Calculated properties

According to scalar-relativistic Hartree-Fock, a neutral Ti atom interacting with a neutral Ge atom in vacuum (head-on impact, CM-frame energies, lowest electronic state obtained) (remark: not checked against measurements) has a minimum interatomic separation R_min in a collision at 1 eV of 2.076 Å, a minimum interatomic separation R_min in a collision at 3 eV of 1.922 Å, a minimum interatomic separation R_min in a collision at 10 eV of 1.600 Å, a minimum interatomic separation R_min in a collision at 30 eV of 1.309 Å, a minimum interatomic separation R_min in a collision at 100 eV of 1.018 Å and a minimum interatomic separation R_min in a collision at 300 eV of 0.761 Å. According to LAK, tetragonal Hf₂Pt₃ [I4/mmm, No. 139] (geometry optimized at the r²SCAN level) (remark: the lattice has imaginary phonons at 295 K in one or more functionals) has an average Fermi velocity of 6.68 ×10⁵ m/s. At the harmonic transition-state theory on rev-vdW-DF2 level, the reaction SiFI2* → SiFI* + I* on Si-terminated NbSi2(10-12) (remark: this method missed its lab check on barriers; the saddle has no imaginary mode on a rigid slab; the barrier may be too low, as DFT didn't follow the whole path) shows a log10 k_fwd (s⁻¹) at 200 °C of 11.8, a log10 k_fwd (s⁻¹) at 300 °C of 11.9, a log10 k_fwd (s⁻¹) at 400 °C of 11.9 and a log10 of the reverse rate coefficient in s⁻¹ per surface site at 300 °C, for unit coverages of the reacting species of 7.8. At the harmonic transition-state theory on RPBE//rev-vdW-DF2 level, the elementary step SiI₂CH₂CHCH₂* → CH₂CHCH₂* + SiI₂* on Si-terminated RhSi(011) in the MnP structure (b < a < c setting) (remark: the barrier may be far too high, as the path may not begin at the reactant's lowest pose) shows a log10 k_fwd (s⁻¹) at 200 °C of 7.1, a log10 k_fwd (s⁻¹) at 300 °C of 8.4, a log10 k_fwd (s⁻¹) at 400 °C of 9.3 and a log10 of the reverse rate coefficient in s⁻¹ per surface site at 300 °C, for unit coverages of the reacting species of 5.1. According to HSE06 on r²SCAN geometries, an O atom (bonded to 1 In, 1 Ga and 2 Zn; 2.95 Å from the defect) at an O vacancy holding two H (charge 0; as two H on metals; the missing O was bonded to 1 In and 2 Ga; nearest metals Ga at 2.0 Å, Ga at 2.0 Å, In at 2.4 Å, Zn at 2.9 Å and Zn at 3.0 Å) in amorphous InGaZnO4 (remark: such values missed their lab check; a learned potential made the glass) has a nuclear quadrupole coupling constant C_Q of ¹⁷O of -2.52 MHz. According to HSE06-D3(BJ), the band of the twist of NH2 bonded to Hf and Si (the higher in wavenumber of 2 such; one mode per cell) at the reacting site after the step N-H* + HfCl4 → N-HfCl3* + HCl on α-cristobalite SiO₂(101) surface with 4.9 NH₂/nm² (lateral cell size 1.6 nm²) (remark: such values missed their lab check in r2SCAN+rVV10; one of several forms of this termination; the product may have lower forms) has a vibrational frequency in the harmonic approximation of 1031 cm⁻¹. At the ωB97M-V//ωB97X-D3(BJ) level, the gas-phase dissociative electron attachment e⁻ + WH6 → WH5⁻ + H (remark: not checked against measurements) shows a thermochemical threshold at 0 K of 1.20 eV. According to r²SCAN ΔSCF on r²SCAN+rVV10 geometries, a C atom (bonded to H, 2 C and Pt) of intact adsorbed Pt(MeCp)Me3 on uncovered (111) face of iridium (adsorbed at an areal density of 0.98/nm²) (remark: its lab check passed, but had no case like this) has a C 1s core-level binding energy relative to EF (calibrated against one experimental peak) of 284.00 eV. At the PBE0-D3(BJ)//ωB97X-D3(BJ) level, gaseous Ru(CO)3(NMe3) (name: tricarbonyl(trimethylamine)ruthenium) (remark: not checked against measurements) shows a vertical ionization energy of 7.45 eV, an IP_ad of 6.60 eV, an electron affinity at the fixed neutral geometry of 0.41 eV, an electron affinity E(optimized neutral) − E(optimized anion) of 0.73 eV and an anion VDE of 1.37 eV. At the HSE06 on r²SCAN+rVV10 geometries level, rock-salt MgO with 4 Be for Mg in 16 formula units (one quasi-random cell, (001) film clamped to the lattice of NbN, space group P1) (remark: not checked against measurements; the rock-salt cell is far from its ideal form) shows a calculated band gap of 6.04 eV. According to r2SCAN, Au_Al in α-aluminium oxide [R-3c, No. 167] (charge +2, atom: O with 3 Al at 1.88 to 2.01 Å and 1 Au at 1.98 Å, 2.0 Å from the defect) has a QTAIM atomic charge of O in the ground state of -1.29 e and a defect-induced change in the Bader charge on oxygen of 0.38 e. At the r²SCAN-D4//ωB97X-D3(BJ) level, the gas-phase DEA reaction SbS₂ + e⁻ → SbS⁻ + S (remark: not checked against measurements) shows a thermochemical threshold at 0 K of 0.86 eV. According to ωB97X-D3(BJ), the transition state for gas-phase ligand exchange between Rh(CH₂CHCH₂)₃ and AlH(CH₃)₂ to give RhH(CH₂CHCH₂)₂ and Al(CH₂CHCH₂)(CH₃)₂ (step 1 of 2 on the singlet surface) has a distance between the Al and C atoms that become bonded in the reaction of 2.16 Å and an Al-C MBO (bond formed on reaction) of 0.61. According to PBE0-D3(BJ), the gas-phase reaction Si(vinyl)Cl3 → SiCl3 + vinyl has a Si-C bond length to the leaving ligand in the reactant of 1.835 Å, a total Wiberg-Mayer bond order to the leaving ligand of 0.86, a relaxed force constant of the bond that breaks of 323 N/m, a Q_Bader(L), L = leaving ligand, reactant geometry of -0.66 e and a vertical bond dissociation energy, electronic energy only of 434 kJ/mol. At the HSE06 ΔSCF on r²SCAN geometries level, C_N–V_O in sinoite (disilicon dinitride oxide) (charge +1, atom: Si with 1 C at 1.67 Å and 2 N at 1.68 Å, 1.7 Å from the defect) (remark: such values missed their lab check; the frozen core may make Si's shifts 10 to 20% too large) shows a Si 2p core-level shift (CLS) referenced to the ideal bulk crystal of -0.39 eV. According to DD-PBE0 on HSE06 geometries, Pt on Si's site next to interstitial C in diamond cubic Si [Fd-3m] (charge +1, spin 1/2, about Cs symmetry, nucleus: Pt with 5 Si at 2.40 to 2.68 Å, part of the defect, 3.6 Å from the atom with the most spin) has a net spin within the atom's Voronoi cell of 0.007 electrons. According to rev-vdW-DF2, a 3-layer stack of BN in Ab Ca Ab stacking (sites lettered from the bottom, anions in capitals, doped by two symmetric gates, carriers at 300 K, atoms held fixed) (remark: not checked against measurements; rough if the carriers fill a light pocket) has a μ − E_VBM at an areal hole density of 3×10¹³ cm⁻² of 12 meV, a μ − E_VBM at an areal hole density of 1×10¹³ cm⁻² of 48 meV and a μ − E_VBM at an areal hole density of 0.3×10¹³ cm⁻² of 78 meV. At the ωB97X-D3(BJ) level, gaseous BH2(SiMe3)⁺ (doublet, rearranged, cation of: (trimethylsilyl)borane) shows a stockholder (Hirshfeld) charge on B of 0.08 e and an unpaired spin population on boron from Hirshfeld analysis of 0.31. According to PBEsol + Boltzmann transport with a constant mean free path, CsAgCl3 [I4/mmm] (r2SCAN structure) (remark: not checked against measurements; without dispersion, so weakly bound layers or chains may lie too far apart) has a transverse orbital magnetoresistance Δρ/ρ at Bλ = 100 T nm (averaged over three axes) of 1.6 %, a transverse orbital magnetoresistance Δρ/ρ at Bλ = 1000 T nm (averaged over three axes) of 55 %, a longitudinal orbital MR ratio [ρ(B) − ρ(0)]/ρ(0) at Bℓ = 100 T nm, three-axis mean of 0.39 % and a longitudinal orbital MR ratio [ρ(B) − ρ(0)]/ρ(0) at Bℓ = 1000 T nm, three-axis mean of 7.3 %. At the LAK on r²SCAN geometries level, InAs (F-43m) at a substitutional C doping level of 2.8×10²⁰ cm⁻³ (In-site dopant fraction x = 1.56%) (without spin-orbit coupling, r2SCAN+rVV10 cell size and shape kept as before doping, periodically spaced neutral dopants) (remark: not checked against measurements; its carriers are neither clearly free nor bound) shows a CB group velocity divided by that of the pristine host, corrected for supercell folding and taken at the level one electron per impurity atom would reach of 0.91, an unfolded CB spectral weight at EF assuming 1 e⁻ per dopant of 77 %, a fraction of conduction-band weight on carbon at the level one electron per dopant would fill to of 2.0 % and a contribution of the replaced host atom to the conduction band before doping, at the Fermi level for one electron per dopant of 0.9 %. According to r²SCAN+rVV10, the reaction Si-H* + GeH4 → Si-GeH3* + H2 on H-terminated Si₀.₅Ge₀.₅(100)-(2×1) (one H per dimer atom) (lateral cell area: 1.22 nm²) (remark: this method missed its lab check on barriers; one random arrangement of the alloy; other bonds change too) has a reaction barrier from the adsorbed state of 2.31 eV and a transition-state energy relative to the separated reactants of 2.10 eV. According to TASK, an O vacancy with added S near the interface of amorphous Al2O3 on amorphous InGaZn4O7 (0.1 Å into the amorphous Al2O3 from interface 1) (remark: one site in one model; the glass itself may hold the carrier; the defect moves or rebonds away from this site; includes a wider rearrangement of the stack; its depth differs with its charge; the same calculation in HSE06 missed its lab check) has a defect level (+2/0) above EV of a-InGaZn₄O₇ of 0.53 eV. At the rev-vdW-DF2 on r²SCAN+rVV10 geometries level, one He atom in vitreous TiO₂ (passing through a ring of 6 Ti and 6 O at one periodic cell's bottleneck, centred 1.34 Å from the nearest atom of the undisturbed structure, closest contact 2.02 Å between He of the gas and O of the glass) (remark: not checked against measurements; a learned potential made the glass; bonds of the glass change) shows an ETS − E_gas for permeation (TS: highest point of the easiest path through the glass, gas: free-gas reference state) of 1.53 eV and a diffusion barrier (highest point on the lowest-barrier path through the glass, relative to the lowest-energy site) of 1.41 eV. According to CCSD(T)//PBE0-D3(BJ), the gas-phase reaction Cr(CO)4 → Cr(CO)3 + CO (remark: a ground state's spin is unsure) has an enthalpy of bond dissociation at 298 K of 188.3 kJ/mol.